First-principles data

r2SCAN+rVV10 on rescaled r2SCAN geometries predicts that O trapped at a vacancy of Ta in TaB2 (space group P6/mmm) (O next to 2 B) (remark: not checked against measurements; the real crystal is probably full of vacancies, unlike this ideal one) has a vacancy trapping energy of interstitial oxygen neglecting zero-point energy (positive when trapping is favorable) of 0.96 eV and a vacancy trap binding energy for the oxygen interstitial (attraction positive, r2SCAN ZPVE included) of 0.98 eV.